DFT results

DFT-r2SCAN run on alpha-quartz SiO2 (P3221), C on Si's site next to N on O's site, charge 0, C1 symmetry, local vibrational mode: the 2nd highest of 4, mainly a stretch of O-C, in a phonon gap (remark: its lab check passed, but had no case like this) finished: harmonic wavenumber = 978 cm-1, harmonic wavenumber (¹³C in place of ¹²C at the defect's C) = 965 cm-1, harmonic wavenumber (¹⁸O in place of ¹⁶O at an O 1.40 Å from the defect's C) = 960 cm-1
r2SCAN+rVV10 run on 2×1 Si(001) surface (clean except at the reaction site), band of the Si-Si stretch of SiH bonded to Ge and two Si (mixed with the motion of the slab's own bonds; one mode per cell) at the reacting site after the step SiH2* → SiH* + H* (bridging neighbouring atoms of two dimers in one row (Si and Ge)), 2.4 nm² surface cell (remark: the product may have lower forms) finished: harmonic wavenumber = 486 cm-1, harmonic wavenumber with D in place of H = 491 cm-1
DFT-PBEsol run on AlN(10-10) with 1 ML NH2 atop surface Al and 1 ML H atop surface N (one per site), band of the scissor of NH2 bonded to Al (4 modes per cell) at the reacting site before the step N-H* + Hf(NMe2)4 → N-Hf(NMe2)3* + HNMe2, 0.9 nm² surface cell finished: harmonic wavenumber (intensity-weighted mean) = 1493 cm-1
DFT-r2SCAN run on wurtzite GaN, pair made of an Al-for-Ga substitution and interstitial H (Al_Ga–H_i), charge -1, Cs symmetry, local vibrational mode: the 5th highest of 6, in a phonon gap (remark: its lab check passed, but had no case like this) finished: harmonic wavenumber = 394 cm-1
DFT-r2SCAN run on 4H-SiC (P63mc), pair made of a native C interstitial and interstitial N (C_i–N_i), 4H polytype, charge +1, Cs symmetry, local vibrational mode: the 5th highest of 5, in a phonon gap (remark: its lab check passed, but had no case like this) finished: harmonic wavenumber = 653 cm-1, harmonic wavenumber (¹⁵N in place of ¹⁴N at the defect's N) = 645 cm-1, harmonic wavenumber (³⁰Si in place of ²⁸Si at a nearby Si) = 649 cm-1
r2SCAN+rVV10 run on hydroxylated α-Al2O3(0001) surface with 15.3 bridging OH groups per nm², band of the O-H stretch of hydrogen-bonded OH bonded to two Al (the higher in wavenumber of 2 such; 2 modes per cell) at the reacting site after the step O-H* + O-MoF5* → (O)2MoF4* + HF (earlier: MoF6 binds at O-H and loses F as HF), 1.4 nm² surface cell (remark: such values missed their lab check in r2SCAN+rVV10; the product may have lower forms) finished: harmonic wavenumber (intensity-weighted mean) = 3659 cm-1, harmonic wavenumber with D in place of H = 2665 cm-1
PBEsol at r2SCAN's lattice run on HfSiO4 (I41/amd), Y on Hf's site next to interstitial H, charge 0, C1 symmetry, local vibrational mode: the 3rd highest of 4, in a phonon gap (remark: its lab check passed, but had no case like this) finished: harmonic wavenumber = 835 cm-1
RPBE at r2SCAN's lattice run on beta-Si3N4, C-for-N substitution (C_N), charge -1, Cs symmetry, local vibrational mode: the only one (remark: may lie within the host's longitudinal optical band) finished: harmonic wavenumber = 1170 cm-1
RPBE at r2SCAN's lattice run on monoclinic HfO2 (P21/c), C on O's site next to Si on Hf's site, charge +2, at a 3-fold site of O, C1 symmetry, local vibrational mode: the highest of 2 (remark: its lab check passed, but had no case like this) finished: harmonic wavenumber = 1020 cm-1
HSE06 at r2SCAN's lattice run on β-Ga2O3 (C2/m), Si-for-Ga substitution (Si_Ga), charge +1, at a 4-fold site of Ga, Cs symmetry, local vibrational mode: the 2nd highest of 4 (remark: its lab check passed, but had no case like this) finished: harmonic wavenumber = 896 cm-1
ωB97X-D3(BJ) run on gaseous W(OH)⁻, quintet, anion of: hydroxotungsten finished: harmonic wavenumber (mode 1 of 3 in ascending order) = 554 cm-1, harmonic wavenumber (mode 2 of 3 in ascending order) = 673 cm-1, harmonic wavenumber (mode 3 of 3 in ascending order) = 3797 cm-1